Calculated properties

GFN1-xTB (tight binding) run on ZrTi7N8 in C2/m finished: volume = 9 Å³/atom
PBE+U run on LiCo₂F₆ in P4₂nm finished: energy of formation = -2.5 eV/atom
PBE run on Mn₂PBiS₆, freestanding sheet (remark: doubtful) finished: work function = 5.2 eV
r2SCAN run on SnSiGe in Cm, -0.8% biaxial strain in the (100) plane finished: volume = 25 Å³/atom
PBE run on Cu₂SnTe₃ in Cc finished: energy of formation = -0.1 eV/atom; vs lab value: Cu2SnTe3 (phase not stated): formation enthalpy = -118.7 kJ/mol, or -0.205 eV/atom (298 K, EMF)
PBE run on LaScO₃ in P3m1 (remark: doubtful: the cell is unstable against strain in DFT) finished: elastic constant C11 = 181.8 GPa, elastic constant C12 = 135.1 GPa, elastic constant C13 = 63.64 GPa, elastic constant C33 = 110.4 GPa, elastic constant C44 = 54.16 GPa
PBE run on Ga₂AlPAs₂ in I4̄m2, under biaxial strain of +3% in the (001) plane finished: energy relative to the unstrained cell = 13.34 meV/atom, mean in-plane stress, positive in tension = 3.098 GPa
MACE-MPA-0 (machine-learned potential) run on IrPtO₄ in Cmmm, uniaxially strained by -1% along [100] finished: volume = 11 Å³/atom
PBE run on HoFe₆Sn₄Ge₂ in P6/mmm finished: energy of formation = -0.2 eV/atom
PBEsol run on ordered Mg₀.₅Cd₀.₅S in R3m, under biaxial strain of -2% in the (0001) plane finished: lowest optical phonon at the zone centre (negative if imaginary) = 55.07 cm⁻¹
PBE run on WCo₂ in Fd3̄m finished: density of states within about 0.2 eV of the Fermi level = 1.679 states/eV per atom, spin polarisation near the Fermi level = -14.84 %, largest spin moment on one atom = 0.370 μB
HSEsol run on CdCO₃ in R3̄c, constrained to the MnCO₃ lattice finished: computed smallest direct gap = 5.923 eV
SCAN run on gamma TiAl (remark: doubtful: differences from other cells or methods may come from unequal k-meshes, smearings or other settings) finished: lowest optical phonon at the zone centre (negative if imaginary) = 280.4 cm⁻¹
PBE run on Mn₂CuCoGe₂ in P6̄m2 finished: volume = 13 Å³/atom
PBE0@PBE run on ordered MgSn₀.₅Si₀.₅N₂ in I4̄, under biaxial strain of +3% in the (001) plane finished: computed band gap = 3.9 eV
WC run on fluorite-type LuH2 in Fm-3m (remark: doubtful: it includes the strain energy of another functional's geometry) finished: energy of formation = -0.7 eV/atom; vs lab value: formation enthalpy = -49.5 kcal/mol, or -0.716 eV/atom (from dissociation pressures)
AM05 run on La3Ti2AlO9 in P-3m1 finished: density of states within about 0.4 eV of the Fermi level = 0.387 states/eV per atom, largest spin moment on one atom = 0.001 μB
PBE run on AsAl₂BN₄ in Pm, under biaxial strain of +1.5% in the (001) plane finished: hole mass (harmonic mean over directions) = 1.289 m_e, energy relative to the unstrained cell = 5.546 meV/atom, mean in-plane stress, positive in tension = 6.051 GPa
r2SCAN run on ordered Zr₀.₅Ti₀.₅O₂ in P2₁/m, 6 GPa (remark: doubtful: the cell's symmetry or starting geometry may have kept it from a lower structure) finished: hole mass (harmonic mean over directions) = 2.004 m_e
r2SCAN run on Sr₂PbTi₃O₉ in P4/mmm, under biaxial strain of -1% in the (001) plane finished: lattice constant a = 3.882 Å, lattice constant c = 11.85 Å, density = 6.228 g/cm³, mean distance to the nearest neighbour = 2.109 Å, shortest distance from Ti to its first shell of neighbours = 1.941 Å, longest distance from Ti to its first shell of neighbours = 1.996 Å
PBE run on Na₄MnTe₂Cl₂ in I4/mmm (remark: not the ground state; doubtful) finished: density of states within about 0.2 eV of the Fermi level = 0.144 states/eV per atom, spin polarisation near the Fermi level = -47.25 %
PBEsol run on CsLaS2 in R-3m (remark: without LO-TO splitting) finished: top optical phonon = 239 cm-1
PBE run on ordered Sn₀.₅Ge₀.₅STe₀.₅Se₀.₅, freestanding sheet finished: lattice constant a = 3.657 Å, lattice constant b = 12.98 Å, mean distance to the nearest neighbour = 2.575 Å, height between the outermost atoms = 3.970 Å, shortest distance from Te to its first shell of neighbours = 2.821 Å, longest distance from Te to its first shell of neighbours = 2.961 Å
PBEsol run on ordered CsGeCl₁.₅Br₁.₅ in P4̄m2 finished: energy of formation = -1.3 eV/atom
PBE run on SrPbNb2O6 in P4/mmm, +3% biaxial strain in the (001) plane, other dimensions held finished: density of states within about 0.2 eV of the Fermi level = 0.351 states/eV per atom, energy relative to the unstrained cell = 28.64 meV/atom, mean in-plane stress, positive in tension = 10.56 GPa
optB88-vdW run on ordered Mg₀.₂₅Zn₀.₇₅O in P3m1, under biaxial strain of -1.2% in the (112̄0) plane finished: energy relative to the unstrained cell = 1.889 meV/atom, mean in-plane stress, positive in tension = -1.921 GPa
PBE run on SnS₂, freestanding sheet, +1.6% uniaxial strain along the shortest lattice vector, other dimensions fixed finished: mean distance to the nearest neighbour = 2.592 Å, height between the outermost atoms = 2.939 Å, shortest distance from S to its first shell of neighbours = 2.592 Å, longest distance from S to its first shell of neighbours = 2.613 Å
PBEsol run on GaAl₂Sb₃ in Cm finished: volume = 29 Å³/atom
PBE run on alpha-WC, under biaxial strain of +0.5% in the (0001) plane finished: strain normal to the (0001) plane = -0.177 %
PBEsol run on LaScAl₂O₆ in I4̄2m finished: computed smallest direct gap = 3.098 eV
PBEsol run on BaAl₂HfO₆ in I4̄2m finished: density = 7.209 g/cm³, mean distance to the nearest neighbour = 2.019 Å, lattice constant a = 5.310 Å, lattice constant c = 7.610 Å, mean distance from the Hf site to its 4 nearest neighbours = 2.108 Å
SCAN run on cubic PbTiO₃ in Pm3̄m finished: hole mass (harmonic mean over directions) = 0.440 m_e